Calculated properties

| Crystal | Symmetry | System | Theory | Remark | Result |
|---|---|---|---|---|---|
| bixbyite indium oxide | Ia-3, no. 206 | O-O pair (O_i–O_i), ground-state configuration in each charge state | HSE06 | not checked against measurements | lowest eigenvalue of the elastic dipole tensor in charge state -2, with the Fermi level at the VBM (positive for lattice expansion) 17.2 eV; median eigenvalue of Pij for q = -2 and EF = Ev (positive = lattice expansion) 20.2 eV; largest principal value of the elastic dipole tensor in charge state -2 with the Fermi level at the VBM (positive for lattice expansion) 21.6 eV |
| Cu2O(100) surface bearing 5.6 bridging OH groups per nm², representing the native oxide of copper | - | MoCl5 adsorbed on a full inhibitor layer of acetic acid (bound by AcOH + OH* → C2H3O2* + H2O; 5.6 per nm²), 1.43 nm² supercell | HSE06-D3(BJ)//r²SCAN+rVV10 | not checked against measurements; its electronic state is in doubt | ΔE_ads for the molecularly adsorbed state (negative = stable) -0.76 eV |
| dissociative ionization of gaseous NiF by electron impact to form Ni⁺ + F + 2 e⁻ | - | - | B2GP-PLYP-D3(BJ)//ωB97X-D3(BJ) | not checked against measurements | thermodynamic threshold energy at 0 K 11.98 eV |
| aluminum nitride | - | As-on-Al substitution (As_Al), chemical potentials referenced to the elemental phases | HSE06 | not checked against measurements | midgap formation energy 5.63 eV; preferred defect charge q with the electron chemical potential at mid-gap 2 e; formation energy in the +2 charge state with the Fermi level at the valence band maximum 0.04 eV; formation energy in the 0 charge state with the Fermi level at the valence band maximum 6.56 eV; formation energy in the -2 charge state with the Fermi level at the valence band maximum 15.67 eV; formation energy in the -4 charge state with the Fermi level at the valence band maximum 26.75 eV |
| surface reaction SiHCl2* → SiHCl* + Cl* on the Si-terminated IrSi(011) surface (axes b < a < c) | - | - | optB88-vdW//rev-vdW-DF2 | not checked against measurements | ΔE_rxn (species adsorbed separately) -0.43 eV |
| t-Hf0.5Zr0.5O2:Sc (P42/nmc) with 6.25% Sc on the cation sublattice and 1.56% charge-compensating V_O on the O sublattice | - | epitaxially strained to the (111) plane of the polar phase at +2% biaxial strain, in its own lowest-energy orientation, single Hf15Zr15Sc2O63 SQS | PBEsol | the same calculation in r2SCAN+rVV10 missed its lab check; the tetragonal cell is distorted, and is tetragonal only on average | one third of the trace of the static dielectric tensor at fixed strain 38.5; clamped out-of-plane static dielectric constant, with the fourfold axis tilted about 55° from the normal 27.2; minimum principal static dielectric constant (clamped, constant strain) 21.2; intermediate principal value of the clamped static dielectric tensor 33.6; largest principal static relative permittivity ε^S 60.8 |
| gaseous phosphorus trifluoride (PF3) | - | P atom (bonded to 3 F), free gas-phase molecule | PBEsol ΔSCF on r²SCAN+rVV10 geometries | - | P 2p3/2 photoelectron peak position on a vacuum-referenced binding-energy scale calibrated with one experimental line 141.62 eV; P 2p3/2 BE shift from P with 3 bonded H neighbors in PH3 vapor 4.58 eV |
| monoclinic hafnium oxide | P2_1/c, no. 14 | Fe-on-Hf substitution (Fe_Hf), overall spin moment 4 μB when the defect charge is 0, 5 μB when it is -1 | r²SCAN + one-dimensional multiphonon theory with HSE06 coupling | the spin is unsure; the host also self-traps holes; from an extrapolated curve; near or past the s-wave limit, so it only shows fast capture; such values missed their lab check badly, and real capture can be far faster | direct non-radiative multiphonon capture cross-section for holes at 300 K, defect initially in charge state -1 2.7e-14 cm² |